Computed values

Crystal, System, Functional, Remark, Result
"W(110) surface, no adsorbates or surface termination groups", "reaction NMe2* + H* → HNMe2 (ligand's removal by adsorbed hydrogen; following HNMe2 → NMe2* + H*), surface cell area 1.13 nm²", r2SCAN+rVV10, -, "ZPE correction to Ea -0.05 eV; ZPE correction to the reaction energy, with separated products as the final state 0.14 eV"
α-Al2O3(0001) bearing 15.3 bridging OH per nm² (hydroxylated), "reaction O-H* + P(NMe2)3 → O-P(NMe2)2* + HNMe2 (first ligand exchange), 1.37 nm² surface cell", r2SCAN+rVV10, -, vibrational zero-point contribution to the energy barrier from the adsorbed state 0.00 eV; ZPE contribution to the barrier height measured from the separated reactants 0.01 eV; ZPE(adsorbed pre-reaction complex) − ZPE(separated reactants) 0.00 eV; ΔZPVE from isolated reactants to isolated products -0.05 eV
ScF3(100) surface at a six-coordinate site, "ligand transfer F* + TiCl4 → Cl* + TiFCl3, which hands Cl to a top Sc atom (originally bonded to 6 F), surface unit cell of 1.62 nm²", r2SCAN+rVV10, -, "difference in zero-point energy between the transition state and the adsorbed state (TS minus adsorbed) -0.01 eV; ZPE correction to ETS (referenced to separated reactants) 0.03 eV; zero-point energy change upon adsorption prior to reaction 0.04 eV; reaction ZPE change, ΔZPE_rxn (separated products minus separated reactants) 0.01 eV"
"stepped silicon (001)-(2×1) surface, rebonded SB edge structure, all other surface sites capped by H", "reaction SbH3(g) → SbH2* + H* (dissociative adsorption) at the two atoms of the upper terrace's last dimer (bare Si and bare Si), surface cell area 4.73 nm²", r2SCAN+rVV10, -, "ZPE shift of the forward reaction barrier, from the adsorbed state -0.03 eV; zero-point vibrational energy (ZPVE) correction to the TS energy, relative to the separated reactants -0.01 eV; ZPE shift of the initial-state adsorption energy (before reaction) 0.02 eV; zero-point energy correction to the reaction energy from the separated reactants to the product 0.08 eV"
Si0.5Ge0.5(100)-2×1 with one H saturating the dangling bond of each dimer atom, "etch step (*Si)2(*SiH)GeH → the surface without it + GeH2(g) (GeH2 leaving, with its neighbour's H), at the Ge that starts bonded to H at 1.54, Si at 2.40, Si at 2.41 and Si at 2.44 Å, whose 2.41 Å bond breaks, whose 2.40 Å bond breaks, whose 2.44 Å bond breaks, 1.22 nm² cell", r2SCAN+rVV10, one random arrangement of the alloy; the saddle covers only part of the step, zero-point contribution to the activation barrier -0.07 eV
otherwise bare GaAs(110) with its in-plane lattice constants changed by −3.0%, "reaction CH3* + H* → CH4(g) (recombinative desorption) at two bonded surface atoms (Ga-CH3 and As-H), surface cell area 1.27 nm²", r2SCAN+rVV10, -, "ZPE correction to Ea -0.07 eV; ZPE correction to the reaction energy, with separated products as the final state 0.03 eV"
α-cristobalite SiO2(101) with a single-silanol surface concentration of 4.9 × 10¹⁴ cm⁻², "reaction O-SnMe(NMe2)2* + NH3 → O-SnMe(NH2)(NMe2)* + HNMe2 (co-reactant's ligand exchange; following O-H* + SnMe(NMe2)3 → O-SnMe(NMe2)2* + HNMe2; the grafted Sn is bonded to one O of the surface), 1.63 nm² surface cell", r2SCAN+rVV10, -, vibrational zero-point contribution to the energy barrier from the adsorbed state -0.04 eV; ZPE contribution to the barrier height measured from the separated reactants 0.06 eV; ZPE(adsorbed pre-reaction complex) − ZPE(separated reactants) 0.10 eV; ΔZPVE from isolated reactants to isolated products 0.11 eV
"Ta(110) surface, no adsorbates or surface termination groups", "reaction Me* + H* → CH4 (ligand's removal by adsorbed hydrogen; following CH4 → Me* + H*), surface cell area 1.23 nm²", r2SCAN+rVV10, -, "ZPE correction to Ea 0.00 eV; ZPE correction to the reaction energy, with separated products as the final state 0.11 eV"
"amorphous Si2N2O terminated with 1.7 NH2, 3.4 OH and 3.4 NH groups per nm²", "etch step (*N)(*O)2SiF + HF(g) + HF(g) → (*N)(*O)SiF2 + *OH + HF(g) (HF breaking the Si-O back bond, with a second HF as the proton's relay), reacting Si with initial Si–F 1.59 Å, Si–O 1.62 and 1.62 Å and Si–N 1.70 Å, 1.62 Å bond cleaved, 1.18 nm² supercell", r2SCAN+rVV10, "one patch of a glass that a learned potential made; one site of one small amorphous model; the surface is metastable, as it has a lower form", zero-point energy term ΔZPE in the reaction barrier from the adsorbed state 0.02 eV; zero-point vibrational energy (ZPVE) contribution to the transition state energy relative to isolated reactants 0.15 eV; zero-point contribution to the pre-reaction co-adsorption energy of the two molecules 0.13 eV
"Ge(100)-(2×1), with one Br on each dimer atom", "etch step (*Ge)2(*GeBr)GeBr + Cl(g) → (*Ge)2GeBrCl + *GeBr• (Cl• breaking the Ge-Ge dimer bond), 1.28 nm² cell", r2SCAN+rVV10, its electronic state is in doubt, "zero-point energy (ZPE) contribution to the barrier height, relative to the path's starting point -0.01 eV"
clean (11-20) GaN, "reaction C3H8(g) → CH(CH3)2* + H* (dissociative adsorption; CH(CH3)2 goes to the Ga atom and H to the N atom) at two bonded surface atoms (bare Ga and bare N), 1.14 nm² surface cell", r2SCAN+rVV10, -, vibrational zero-point contribution to the energy barrier from the adsorbed state -0.13 eV; ZPE contribution to the barrier height measured from the separated reactants -0.11 eV; ZPE(adsorbed pre-reaction complex) − ZPE(separated reactants) 0.02 eV; zero-point correction to the reaction energy from the separated reactants to the product 0.01 eV
β-ZrF4(100) with one added ZrF4 unit, "ligand transfer F* + BCl3 → Cl* + BFCl2, which hands Cl to the added Zr atom (originally bonded to 6 F), 1.54 nm² cell", r2SCAN+rVV10, -, "difference in zero-point energy between the transition state and the adsorbed state (TS minus adsorbed) -0.01 eV; ZPE correction to ETS (referenced to separated reactants) 0.01 eV; zero-point energy change upon adsorption prior to reaction 0.04 eV; reaction ZPE change, ΔZPE_rxn (separated products minus separated reactants) 0.02 eV"